Calculated properties

Q: What does r2SCAN with spin–orbit coupling give for NaCl-type RbBr?
A: The valence split off energy is 0.49 eV, the valence spin splitting is 0.00 meV, the valence spin splitting coefficient α is 0.00 eV Å, the conduction spin splitting is 0.00 meV and the conduction spin splitting coefficient α is 0.00 eV Å.

Q: What does r2SCAN with spin–orbit coupling give for AgCuGa2Te2Se2 (C2)?
A: The valence split off energy is 0.39 eV, the valence spin splitting is 9 meV, the valence spin splitting coefficient α is 0.63 eV Å, the conduction spin splitting is 3 meV and the conduction spin splitting coefficient α is 0.40 eV Å.

Task: estimate the r2SCAN with spin–orbit coupling result for Ca5MgSe6 (C2/m).
Answer: valence split off energy 0.40 eV, valence spin splitting 0.00 meV, valence spin splitting coefficient α 0.00 eV Å, conduction spin splitting 0.00 meV and conduction spin splitting coefficient α 0.00 eV Å

Q: What does r2SCAN with spin–orbit coupling give for HgIn2Se3S (P1)?
A: The valence split off energy is 0.28 eV, the valence spin splitting is 0.00 meV, the valence spin splitting coefficient α is 0.20 eV Å, the conduction spin splitting is 0.00 meV and the conduction spin splitting coefficient α is 0.18 eV Å.

Task: estimate the r2SCAN with spin–orbit coupling result for AgCd2AlTe4 (I-42m).
Answer: valence split off energy 0.71 eV, valence spin splitting 13 meV, valence spin splitting coefficient α 0.28 eV Å and conduction spin splitting 0.00 meV

Task: estimate the r2SCAN with spin–orbit coupling result for Na2LiY3Se6 (C2/m).
Answer: valence split off energy 0.42 eV, valence spin splitting 0.00 meV, valence spin splitting coefficient α 0.00 eV Å, conduction spin splitting 0.00 meV and conduction spin splitting coefficient α 0.00 eV Å

Task: estimate the r2SCAN with spin–orbit coupling result for C (Fd-3m).
Answer: valence split off energy 0.013 eV, valence spin splitting 0.00 meV, valence spin splitting coefficient α 0.00 eV Å, conduction spin splitting 0.00 meV and conduction spin splitting coefficient α 0.00 eV Å

Q: What does r2SCAN with spin–orbit coupling give for stannite Cu2CdSnS4 (I-42m)?
A: The valence split off energy is 0.058 eV, the valence spin splitting is 1 meV, the valence spin splitting coefficient α is 0.13 eV Å, the conduction spin splitting is 1 meV and the conduction spin splitting coefficient α is 0.23 eV Å.

Task: estimate the r2SCAN with spin–orbit coupling result for ordered Hg0.25Cd0.75Te (P-4m2).
Answer: valence split off energy 0.80 eV, valence spin splitting 1 meV, valence spin splitting coefficient α 0.14 eV Å and conduction spin splitting 0.00 meV

Q: What does r2SCAN with spin–orbit coupling give for Cu2MgGeTe4 (I-42m)?
A: The valence split off energy is 0.51 eV, the valence spin splitting is 2 meV, the valence spin splitting coefficient α is 0.19 eV Å, the conduction spin splitting is 13 meV and the conduction spin splitting coefficient α is 0.45 eV Å.

Task: estimate the r2SCAN with spin–orbit coupling result for Sr5OS4 (I4).
Answer: valence split off energy 0.095 eV, valence spin splitting 0.00 meV and conduction spin splitting 0.00 meV

Q: What does r2SCAN with spin–orbit coupling give for ordered Ba0.5Sr0.5S (R-3m)?
A: The valence split off energy is 0.12 eV, the valence spin splitting is 0.00 meV, the valence spin splitting coefficient α is 0.00 eV Å, the conduction spin splitting is 0.00 meV and the conduction spin splitting coefficient α is 0.00 eV Å.

Q: What does r2SCAN with spin–orbit coupling give for In3GaP4 (P-43m)?
A: The valence split off energy is 0.096 eV, the valence spin splitting is 0.00 meV and the conduction spin splitting is 0.00 meV.

Q: What does r2SCAN with spin–orbit coupling give for NaLi2AcAs2 (P-3m1)?
A: The valence split off energy is 0.33 eV, the valence spin splitting is 0.00 meV, the valence spin splitting coefficient α is 0.00 eV Å, the conduction spin splitting is 0.00 meV and the conduction spin splitting coefficient α is 0.00 eV Å.

Q: What does r2SCAN with spin–orbit coupling give for CuScSe2 (C2/m)?
A: The valence split off energy is 0.24 eV, the valence spin splitting is 0.00 meV, the valence spin splitting coefficient α is 0.00 eV Å, the conduction spin splitting is 0.00 meV and the conduction spin splitting coefficient α is 0.00 eV Å.

Task: estimate the r2SCAN with spin–orbit coupling result for WZ GaAs.
Answer: valence split off energy 0.33 eV, valence spin splitting 0.00 meV, conduction spin splitting 0.00 meV and conduction spin splitting coefficient α 0.11 eV Å